Computed values

- CaF₂ (calcium fluoride) in Fm3̄m, Br replacing F (Br_F): r2SCAN meta-GGA minimum Br–Ca interatomic distance in charge state -1 2.62 Å, displacement of Br from the lattice site in charge state -1 0.27 Å